First-principles data

| Formula | Space group | Case | Theory | Remark | Result |
|---|---|---|---|---|---|
| ordered Hf$_{0.5}$Zr$_{0.5}$O$_{2}$ | Pc | strontium–nitrogen defect pair (SrHf–NO), polar orthorhombic phase, alternating Hf/Zr (001) layers, charge state -1, O site coordinated by 2 Hf (2.12–2.24 Å) and 2 Zr (2.15–2.26 Å) | r²SCAN | - | Q_O (Bader, single atom at r = 2.8 Å from the defect centre) -1.35 e; Q_Zr (Bader, single atom at r = 2.8 Å from the defect centre) 2.63 e; average Bader charge of 2 O atoms 3.0 Å from the defect center -1.33 e; average Bader charge of 2 O atoms 3.2 Å from the defect center -1.32 e; Q_O (Bader, single atom at r = 3.3 Å from the defect centre) -1.34 e; Q_O (Bader, single atom at r = 3.7 Å from the defect centre) -1.31 e |
| reaction Si(CH3)2(N(C(CH3)(NCH(CH3)2))(CH(CH3)2))* → iPr-amd* + Si(CH3)2* on Co(0001) | - | iPr-amd: N,N'-diisopropylacetamidinate | r²SCAN+rVV10//rev-vdW-DF2 | not checked against measurements | reaction energy E$_{rxn}$, non-interacting separate adsorbates -0.32 eV |
| amorphous In-Zn mixed oxide with a molar In-to-Zn ratio of 1:2 | - | O atom (neighbours Zn at 2.04 Å (which has 4 O), Zn at 2.09 Å (4 O), In at 2.11 Å (5 O), In at 2.15 Å (6 O)), pristine, quenched model 3, 1 eV broadening, energies calibrated against the measured ZnO peak | LAK with a full core hole on r²SCAN geometries | not checked against measurements; a learned potential made the glass | O K-edge XAS peak cross-section (1st of 3 peaks) 1.25 Mb; O K-edge XAS peak cross-section (peak 2 of 3) 0.60 Mb; oxygen K-edge X-ray absorption cross section at peak 3 of 3 0.44 Mb |
| β-Si$_{3}$N$_{4}$ | - | hydrogen–germanium defect pair ($\mathrm{H_{i}}$–$\mathrm{Ge_{Si}}$), total spin moment of 1 μB in the -2 charge state and 0 μB in the -3 charge state, with a metastable structure in the -3 charge state | HISS | it has rearranged away from the named sites; one charge is never the lowest (negative U); the pair isn't bound at some charges; such values missed their lab check | E(q = -2, R$_{eq}$ of q = -3) − E(q = -2, R$_{eq}$ of q = -2) 1.19 eV; electron–phonon coupling strength (Huang–Rhys factor) in charge state -2, from the geometry of charge state -3 27; effective vibrational energy ħΩ of the charge -2 state along the -2/-3 configuration coordinate 39 meV; E(q = -3, R$_{eq}$ of q = -2) − E(q = -3, R$_{eq}$ of q = -3) 1.03 eV; electron–phonon coupling strength (Huang–Rhys factor) in charge state -3, from the geometry of charge state -2 20; effective vibrational energy ħΩ of the charge -3 state along the -2/-3 configuration coordinate 46 meV |